Calculated properties

Within RPBE//rev-vdW-DF2, the reaction CH3CHOH* → CH3COH* + H* on Rh(111) is found to have a reaction barrier measured from the adsorbed reactant of 0.50 eV. Within r²SCAN+rVV10//rev-vdW-DF2, adsorbed CH₃CH₂CH₂CH₃ on Si-terminated CoSi₂(111) (remark: the same calculation in rev-vdW-DF2 missed its lab check on binding energies) is found to have a Gibbs free energy change on adsorption (harmonic) at 200 °C and 10 Pa of 0.76 eV, a Gibbs free energy change on adsorption (harmonic) at 300 °C and 10 Pa of 0.98 eV and a Gibbs free energy change on adsorption (harmonic) at 400 °C and 10 Pa of 1.20 eV. Within HSE06 on r²SCAN+rVV10 geometries, Al/Ta-codoped HfO₂ in the antipolar Pbca phase, 12.5 cation% Al and 12.5 cation% Ta (relaxed lattice parameters and positions (zero stress), one Hf₂₄Al₄Ta₄O₆₄ SQS, no configurational averaging) (remark: not checked against measurements) is found to have a highest occupied level relative to that of the polar Pca2_1 phase, aligned at the anions of -0.05 eV and a CBM relative to the polar Pca21 phase's CBM, anion-aligned of -0.26 eV. Within r²SCAN+rVV10, the reaction Al-N + H2 → Al-H + H-N of one molecule with one Al-N bond in amorphous AlN (at one 2.04 Å bond picked for a low transition state, with the attacked Al bonded to 4 N, and the leaving N to 4 Al at angles of 87°, 114° and 116° to the bond, at the transition state) (remark: a learned potential made the glass) is found to have a Bader charge on the attacked Al atom of 2.39 e, a QTAIM charge of the leaving N atom of -2.24 e, a Bader charge of the molecule-derived attacking H of -0.33 e and a Bader charge of the transferred hydrogen of 0.15 e. The initial uptake of bis(ethylcyclopentadienyl)ruthenium after the inhibitor aniline (100 Pa; a layer with a one-molecule gap in each cell wherever it stays) on bare W(110) versus methylated amorphous SiO2 (a model of SiOCH), with 2.8 Si-CH3 and 1.4 OH per nm² (precursor at 10 Pa) was studied in transition-state theory on r²SCAN+rVV10 (no better than guessing on published processes) (remark: this method missed its lab check on sticking probabilities; first steps on ideal surfaces, not a film's selectivity; one patch of a glass that a learned potential made; the limits are for a further step that takes 1 s or no time; the slab may have a lower form; this approach missed its lab check on selectivity; uptake on SiOCH is rough; uptake on W(110) may be too high), where its lower limit of log_10[R_uptake(W(110))/R_uptake(SiOCH)] at 150 °C equals 18.8 and its upper end of the range of log10(rate on W(110) / rate on SiOCH) for uptake at 150 °C equals 22.8. Within r²SCAN+rVV10, the reaction Si-CH3 + HF → Si-F + CH4 of one molecule with one Si-CH3 bond in amorphous SiCN:H with a hydrogen content of 39 at.% (simulation cell Si₃₆N₂₂C₂₈H₅₄) (at one 1.86 Å bond picked for a low transition state, with the attacked Si bonded to 2 N and 2 C, and the leaving C to 3 H and 1 Si at angles of 110°, 111° and 112° to the bond, before the molecule comes) (remark: the glass is a bond-switching model) is found to have a Bader charge on the attacked Si atom of 2.98 e and a QTAIM charge of the leaving C atom of -0.79 e. Within rev-vdW-DF2, the band of the antisymmetric C-H stretch of CH3 bonded to N (the 2nd highest in wavenumber of 3 such; one mode per cell) at the reacting site after the step O-H* + O-Hf(C5H5)(NMe2)2* → (O)2Hf(C5H5)(NMe2)* + HNMe2 (earlier: HfCp(NMe2)3 binds at O-H and loses NMe2 as HNMe2) on amorphous SiO₂ with 4.1 OH/nm² (cell area 1.5 nm²) (remark: not checked against measurements; one small patch, and a learned potential made the glass; the product may have lower forms) is found to have an IR intensity per cell with the field normal to the surface of 5.6 km/mol. Within r²SCAN molecular dynamics, one impact of a neutral 50 eV Ar atom on bare monoclinic HfO₂(-111) slab (θ = 0° from the surface normal, impact parameter b = 0.83 Å (O, depth 1.0 Å) and 1.46 Å (Hf, depth 1.5 Å), T_slab = 0 K, depth = 0 at the topmost host atom, negative above) (remark: one trajectory, not a mean) is found to have a slab kinetic energy at 0.8 fs of 0.00 eV, a slab kinetic energy at 5 fs of 0.00 eV, a slab kinetic energy at 9.2 fs of 0.00 eV, a slab kinetic energy at 13.4 fs of 0.10 eV, a slab kinetic energy at 17.9 fs of 2.36 eV and a slab kinetic energy at 23.4 fs of 12.23 eV. gaseous IrOI2 (name: diiodooxoiridium) was studied in PBE0-D3(BJ)//ωB97X-D3(BJ) (remark: not checked against measurements; a ground state's spin is unsure), where its adiabatic ionization energy equals 8.79 eV. Within HSE, vacancy-assisted diffusion of substitutional Si on Ga sites in wurtzite gallium nitride (path: the lowest for long-range travel within one plane, charge -2) (remark: a rival form or path lies close; not checked against measurements) is found to have a ΔVm (> 0 if the migration barrier rises under compression) of -4.8 Å^3, a strain derivative of the migration barrier for biaxial strain in the (001) plane (tensile positive) of 67 meV/%, a minimum strain derivative of the migration barrier over orientations, uniaxial stress along [100] (tensile strain positive) of -28 meV/% and a maximum strain derivative of the migration barrier over orientations, uniaxial stress along [100] (tensile strain positive) of 125 meV/%. Within transition-state theory on optB88-vdW//r²SCAN+rVV10 (no better than guessing on published processes), the initial uptake of tetrakis(dimethylamido)hafnium after the inhibitor chlorotrimethylsilane (100 Pa; a full layer wherever it stays) on bare Ru(0001) vs. a-HfO₂ (6.7 OH/nm²) (under 10 Pa of precursor) (remark: r2SCAN+rVV10 missed its lab check on sticking probabilities; first steps on ideal surfaces, not a film's selectivity; one patch of a glass that a learned potential made; the limits are for a further step that takes 1 s or no time; this approach missed its lab check on selectivity; uptake on HfO2 is rough; uptake on Ru(0001) may be too high) is found to have a lower limit of log_10[R_uptake(Ru(0001))/R_uptake(HfO₂)] at 150 °C of 2.0, a lower limit of log_10[R_uptake(Ru(0001))/R_uptake(HfO₂)] at 250 °C of 3.8, an upper end of the range of log10(rate on Ru(0001) / rate on HfO₂) for uptake at 150 °C of 14.3 and an upper end of the range of log10(rate on Ru(0001) / rate on HfO₂) for uptake at 250 °C of 13.4. the Cl-loss channel forming ScClBr⁻ in DEA to gaseous ScCl₂Br was studied in B2GP-PLYP-D3(BJ)//ωB97X-D3(BJ) (remark: not checked against measurements; spin-contaminated), where its thermochemical reaction threshold ΔE(0 K) equals 3.68 eV. Nb on a lattice site in diamond (carbon) was studied in HSE (remark: less sure for a partly filled d or f shell; the host's gap may be too narrow), where its (0/1+) defect level above the top of the valence band equals 2.47 eV and its (0/1+) defect level below the bottom of the conduction band equals 2.83 eV. W-site Mn at the commensurate tetragonal WSi₂(110)/TiN(111) heterointerface, Ti-terminated on the TiN side (one impurity atom per 0.71 nm², near-coincidence match of 4:9 surface cells, in-plane rotation 0.2°, misfit accommodated by straining TiN 1.2% and 0.4%) was studied in GGA-PBEsol (remark: the same calculation in r2SCAN missed its lab check; an idealized interface, with no sites tried inside the TiN; the conductor would break within itself first), where its Rice-Wang change in cleavage work per impurity atom (negative when embrittling), impurity left on the WSi₂ side of the cleaved interface equals -0.38 eV. the aqueous equilibrium [Hf(HO2)(O2)(OH)3(H2O)]²⁻ + H2O2 ⇌ [Hf(HO2)2(O2)(OH)2]²⁻ + 2 H2O (ligand, in any protonation state: peroxide) was studied in PBE0-D3(BJ)/SMD//B3LYP-D4 with 12 explicit outer waters (remark: not checked against measurements, and ωB97M-V/SMD's mean absolute error on binding constants is 1.8 log units), where its log K value for the reaction at 25 °C equals 3.9. the gas-phase reaction Rh(C5Me5)(CO)2 + NH3 → Rh(NH2)(CO)2 + C5Me5H was studied in ωB97M-V//PBE0-D3(BJ) (remark: not checked against measurements), where its ΔrH(298 K) equals 191.1 kJ mol⁻¹, its Gibbs free energy change of the reaction at 298 K and 1 bar equals 178 kJ mol⁻¹, its Gibbs free energy change of the reaction at 500 K and 1 bar equals 169 kJ mol⁻¹ and its Gibbs free energy change of the reaction at 700 K and 1 bar equals 159 kJ mol⁻¹. cyclo[C(CH₃)(O)CHCHCHCH](ads) → CH₃C(O)CHCHCHCH(ads) on Ru(0001) was studied in harmonic transition-state theory on RPBE//rev-vdW-DF2, where its log10 of the forward rate constant in s⁻¹ at 200 °C equals 4.8, its log10 of the forward rate constant in s⁻¹ at 300 °C equals 6.2, its log10 of the forward rate constant in s⁻¹ at 400 °C equals 7.3 and its log₁₀ of the backward rate constant kb (s⁻¹) at 300 °C equals 2.0. One NH3 molecule in organosilicate glass (SiCOH) with CH3/Si = 2/3 (Si₂₇C₁₈O₄₅H₅₄ model) (most stable site in a single supercell, center 2.29 Å from the nearest unperturbed host atom, shortest guest–host distance d(N–Si) = 2.03 Å, static) was studied in r²SCAN+rVV10 (remark: the glass is a bond-switching model), where its ω_harm of the guest (7th highest mode, fixed host) equals 780 cm^-1, its ω_harm of the guest (8th highest mode, fixed host) equals 730 cm^-1, its ω_harm of the guest (9th highest mode, fixed host) equals 380 cm^-1, its ω_harm of the guest (10th highest mode, fixed host) equals 240 cm^-1, its ω_harm of the guest (11th highest mode, fixed host) equals 210 cm^-1 and its ω_harm of the guest (12th highest mode, fixed host) equals 170 cm^-1. An O atom (neighbours Zn at 2.03 Å (which has 4 O), In at 2.14 Å (3 O), In at 2.17 Å (5 O), In at 2.21 Å (6 O); 3.26 Å from the defect) at an O vacancy holding one H (charge 0; as H on metal; the missing O was bonded to 2 In and 2 Zn; nearest metals In at 2.0 Å, Zn at 2.0 Å, In at 2.2 Å, Zn at 2.7 Å and Ga at 3.6 Å) in amorphous In-Ga-Zn oxide (In:Ga:Zn = 5:1:6) was studied in HSE06 on r²SCAN geometries (remark: a learned potential made the glass; this form is never the stable one in HSE06), where its atomic s spin population ρs in the PAW sphere equals 0.005 electrons and its p contribution to the atom's net spin in its projector augmented-wave (PAW) sphere equals 0.043 electrons. Within RPBE on r²SCAN geometries, vacancy-assisted Si migration in hexagonal vanadium aluminum carbide (P6₃/mmc, #194) (substituting for Al, as a complex with a vacant Al site) (remark: the same calculation in r2SCAN missed its lab check) is found to have an activation energy of diffusion at a fixed vacancy concentration of 0.62 eV. Within binary-encounter-Bethe (BEB) theory on Hartree-Fock orbitals with an ωB97M-V threshold, gaseous BH2 (name: boron dihydride) (remark: not checked against measurements) is found to have a total electron-impact ionization cross section Q_ion(70 eV) of 3.06 Å², a total electron-impact ionization cross section Q_ion(100 eV) of 2.85 Å², a total electron-impact ionization cross section Q_ion(200 eV) of 2.13 Å², a total electron-impact ionization cross section Q_ion(500 eV) of 1.19 Å² and a total electron-impact ionization cross section Q_ion(1000 eV) of 0.711 Å². the gas-phase dissociative electron attachment e⁻ + GaMe2(NHtBu) → GaMe(NHtBu) + CH3⁻ was studied in B2GP-PLYP-D3(BJ)//ωB97X-D3(BJ) (remark: not checked against measurements), where its thermochemical reaction threshold ΔE(0 K) equals 3.24 eV. the first transition state in the aqueous cleavage of the Si-Si bond of SiH-Si at a corner of a ten-atom cage cut from silicon and capped with H, as on a (111) face (a cluster model of silicon) by OH⁻ (3 further explicit waters, etchant at 1 mol/L, direct path with no adduct; at this point: Si-O forms, Si-Si breaks and H transfer) was studied in ωB97M-V/SMD//B3LYP-D4, where its Si(central)–Si(leaving) Wiberg index equals 0.81, its intrinsic atomic orbital (IAO) charge on the Si center equals 0.27 e, its IAO charge on the leaving Si equals 0.08 e and its bond order (Wiberg) of the nascent Si–O bond equals 0.22. Pt3Al (P4/mbm) was studied in rev-vdW-DF2, where its maximum phonon frequency without LO-TO splitting equals 331 cm^-1, its phonon zero-point energy equals 0.028 eV/atom and its lattice vibrational entropy at T = 298 K per mol of formula units equals 147.8 J/(mol K). Within BEEF-vdW on rescaled rev-vdW-DF2 geometries, the Ti_Sc defect in the topmost plane of the Sc-terminated (010) surface of ScSi (axes c < a < b) (remark: the same calculation in rev-vdW-DF2 missed its lab check on pure metals) is found to have a Ti-for-Sc substitution energy vs. solid titanium and scandium of 0.75 eV and an E_seg (vs. equivalent site 4.8 Å deep, negative when this site is preferred) of 0.34 eV. SiCl3 adsorbed on Cu(111) was studied in rev-vdW-DF2, where its net atoms-in-molecules (AIM) charge of the adsorbate equals -0.20 e, its adsorption-induced work function change at a coverage of one adsorbate per 0.9 nm² equals 0.39 eV and its top harmonic vibrational frequency of the adsorbed species equals 487 cm^-1. H trapped at a vacancy of Zr in ZrC (Fm-3m) was studied in r²SCAN+rVV10 on rescaled r²SCAN geometries (remark: not checked against measurements; the lone vacancy reconstructs, with host C displaced off the lattice sites), where its log₁₀(N_vac/N_host) for a trapped H fraction of 0.5 at T = 100 °C equals -25.7, its log₁₀(N_vac/N_host) for a trapped H fraction of 0.5 at T = 400 °C equals -14.3 and its log₁₀(N_vac/N_host) for a trapped H fraction of 0.5 at T = 800 °C equals -9.1. A surface O atom (bonded to 3 Al, and to Hf of the adsorbate; 0.2 Å below the adsorbate-free surface's top heavy atom; one of 2 alike) beside the adsorbed product of the step HfCl3* → HfCl2* + Cl* (earlier: HfCl4 dissociates at its bond to Cl) on bare α-Al₂O₃ (0001) substrate (adsorbate coverage of 0.73 per nm²) was studied in r²SCAN ΔSCF on r²SCAN+rVV10 geometries (remark: its lab check passed, but had no case like this; the product may have lower forms), where its O 1s core-electron binding energy (CEBE) from the adsorbate-free substrate's vacuum level on a scale anchored to one measured line equals 536.31 eV, its oxygen 1s core-electron binding energy shift (ΔCEBE) from the same level in the substrate equals 0.97 eV, its initial-state contribution to the substrate-referenced oxygen 1s binding-energy shift equals 0.95 eV and its final-state relaxation term in BE(O 1s) − BE(substrate O 1s) equals 0.02 eV. An O atom (bonded to 2 Ga and 2 Zn; 3.08 Å from the defect) at interstitial H (charge -1; as H on metal; nearest metals In at 1.8 Å, In at 2.8 Å, Ga at 3.0 Å, Zn at 3.2 Å and In at 3.3 Å) in amorphous InGaZnO4 of low density (5.24 g/cm³) was studied in HSE06 on r²SCAN geometries (remark: such values missed their lab check; a learned potential made the glass; usually not the lowest form at this charge; includes a lasting rearrangement of the glass), where its ¹⁷O NMR quadrupolar coupling parameter C_Q equals 2.80 MHz. Within PBE0-D3(BJ)/SMD//B3LYP-D4, OH⁻-mediated Si–N bond breaking in the Si(OH)₃-NHSi(OH)₃ cluster model of silicon nitride in water (plus 3 explicit H2O, etchant conc. 1 M, proceeding associatively) (remark: this method missed its lab check) is found to have a relative Gibbs energy of the post-reaction complex (25 °C, separated reactants as zero) of -63.4 kJ mol⁻¹. Within ωB97X-D3(BJ), gaseous SnH3Me⁺ (doublet, cation of: trihydrido(methyl)tin) is found to have a net atomic charge of tin in the Hirshfeld scheme of 0.70 e, a Hirshfeld partial charge of each terminal H ligand at the Sn center of -0.01 e, a Hirshfeld charge of the methyl ligand of 0.32 e, a Sn Hirshfeld spin population of 0.23, a Hirshfeld spin population ρ_spin of each single-atom H substituent on the central Sn of 0.02 and a Hirshfeld spin population on the methyl ligand of 0.72. Within r²SCAN+rVV10//rev-vdW-DF2, CH₃CH* → CH₂CH* + H* on Mo(110) (remark: the same calculation in rev-vdW-DF2 missed its lab check) is found to have a reaction barrier measured from the adsorbed reactant of 0.21 eV.